Computed values

Compound	Symmetry	System	Theory	Remark	Result
Hf2MnPd	Fm-3m	-	DFT-LDA	-	density of states within about 0.2 eV of the Fermi level 0.803 states/eV per atom; mean Fermi velocity 3.749 10⁵ m/s
CaLi2As2	P-3m1	-	r2SCAN meta-GGA	-	density of states within about 0.2 eV of the Fermi level 0.582 states/eV per atom; Drude plasma energy (mean over directions) 4.272 eV; Drude plasma energy (in the basal plane) 5.167 eV; Drude plasma energy (along c) 1.166 eV; resistivity times mean free path, ρλ (mean over directions) 14.66 10⁻¹⁶ Ω m²; resistivity times mean free path, ρλ (in the basal plane) 10.08 10⁻¹⁶ Ω m²
LaIrAl6	P4/mmm	-	r2SCAN meta-GGA	-	density of states within about 0.2 eV of the Fermi level 0.332 states/eV per atom; shear modulus (Hill average) 57.32 GPa; Young's modulus (Hill average) 143.7 GPa; elastic constant C11 181.2 GPa; elastic constant C12 48.69 GPa; elastic constant C13 62.56 GPa
YPdIn	P-62m	-	OFR2	-	density of states within about 0.2 eV of the Fermi level 0.672 states/eV per atom
WC-type molybdenum mononitride	-	+1.2% shear strain between [11-20] and [0001]	DFT-LDA	-	density of states within about 0.2 eV of the Fermi level 0.524 states/eV per atom; mean Fermi velocity 6.430 10⁵ m/s; energy relative to the unstrained cell 0.540 meV/atom; shear stress 1.576 GPa
RuRh3	Cmmm	-	optB86b-vdW	-	density of states within about 0.2 eV of the Fermi level 1.228 states/eV per atom; mean Fermi velocity 4.882 10⁵ m/s
Pt6SiGe3	C2/m	-	r2SCAN meta-GGA	-	density of states within about 0.2 eV of the Fermi level 0.358 states/eV per atom
CaNi2AgZn2	P-3m1	-	vdW-DF2	-	density of states within about 0.2 eV of the Fermi level 0.484 states/eV per atom
MnCoPtNi	Pmmm	+1.5% biaxial strain in the (001) plane	r2SCAN meta-GGA	-	density of states within about 0.2 eV of the Fermi level 0.513 states/eV per atom; mean Fermi velocity 5.156 10⁵ m/s; spin polarisation near the Fermi level -31.88 %; largest spin moment on one atom 3.874 μB; energy relative to the unstrained cell 3.490 meV/atom; mean in-plane stress, positive in tension 2.923 GPa
Ga2GeS	R-3m	-	GGA-PBEsol	-	density of states within about 0.2 eV of the Fermi level 0.388 states/eV per atom; mean Fermi velocity 9.464 10⁵ m/s
WZrS2Se2	P3m1	-	r2SCAN meta-GGA	-	density of states within about 0.2 eV of the Fermi level 0.279 states/eV per atom
Ag3Cu	I4/mmm	-	r2SCAN+rVV10	-	density of states within about 0.2 eV of the Fermi level 0.266 states/eV per atom; mean Fermi velocity 13.09 10⁵ m/s
La3AlO	P4/mmm	-	HSE06 hybrid DFT	-	density of states within about 0.2 eV of the Fermi level 0.621 states/eV per atom
WNi2	Immm	on the lattice of WPt2	OFR2	-	density of states within about 0.2 eV of the Fermi level 0.813 states/eV per atom; mean Fermi velocity 3.382 10⁵ m/s
ZrAuGa	P6_3/mmc	-	SCAN+rVV10	-	density of states within about 0.2 eV of the Fermi level 0.645 states/eV per atom; energy relative to the F-43m structure 43.62 meV/atom
La2AgC	R-3m	on the lattice of Y2AgC	HISS	-	density of states within about 0.2 eV of the Fermi level 0.595 states/eV per atom; mean Fermi velocity 3.606 10⁵ m/s
Nb2AlC	R-3m	-	optB88-vdW	-	density of states within about 0.2 eV of the Fermi level 0.569 states/eV per atom; mean Fermi velocity 4.011 10⁵ m/s
ZnCuTeF	P4/nmm	-	DFT-LDA	-	density of states within about 0.2 eV of the Fermi level 0.257 states/eV per atom
NbRu7	P-6m2	-	DFT-LDA	-	density of states within about 0.2 eV of the Fermi level 0.877 states/eV per atom
ZrP2	P6/mmm	-	WC+SOC	-	density of states within about 0.2 eV of the Fermi level 0.586 states/eV per atom; mean Fermi velocity 7.089 10⁵ m/s
LaAgSi	I4_1md	-	DFT-LDA	-	density of states within about 0.2 eV of the Fermi level 0.792 states/eV per atom
SrAuGe	P-6m2	-	r2SCAN meta-GGA	-	density of states within about 0.2 eV of the Fermi level 0.430 states/eV per atom; mean Fermi velocity 6.505 10⁵ m/s
Au2ZnSb	R3m	-	HSE06 hybrid DFT	-	density of states within about 0.2 eV of the Fermi level 0.297 states/eV per atom; mean Fermi velocity 10.52 10⁵ m/s
HfPdAgAl	F-43m	at 5 GPa	HISS+SOC	-	density of states within about 0.2 eV of the Fermi level 0.275 states/eV per atom; mean Fermi velocity 6.742 10⁵ m/s
α′-Ag3In	Pm-3m	+2.25% shear strain between [001] and [110]	r2SCAN-L	-	density of states within about 0.2 eV of the Fermi level 0.310 states/eV per atom; mean Fermi velocity 11.96 10⁵ m/s; shear stress 0.333 GPa
Ta4NbMoC3	P3m1	-	N12	doubtful: the k-mesh, or the interpolation on it, may be too coarse	density of states within about 0.2 eV of the Fermi level 0.318 states/eV per atom
VSeTe	P3m1	-	DFT-LDA	-	density of states within about 0.2 eV of the Fermi level 0.834 states/eV per atom; mean Fermi velocity 1.701 10⁵ m/s; spin polarisation near the Fermi level 50.64 %; largest spin moment on one atom 1.101 μB
CsAs	Cmcm	-	TASK	-	density of states within about 0.2 eV of the Fermi level 0.455 states/eV per atom
tungsten(IV) oxide (WO2)	Fm-3m	-	WC	-	density of states within about 0.2 eV of the Fermi level 1.459 states/eV per atom; mean Fermi velocity 2.064 10⁵ m/s
Lu3GaAlN5	I4mm	on the lattice of Sc3GaAlN5	r2SCAN meta-GGA	-	density of states within about 0.2 eV of the Fermi level 0.015 states/eV per atom
ScRu2GeP	I4mm	-	TPSS	-	density of states within about 0.2 eV of the Fermi level 0.355 states/eV per atom
Nb4Ti2Mo3	P-3m1	-	DFT-LDA	-	density of states within about 0.2 eV of the Fermi level 1.190 states/eV per atom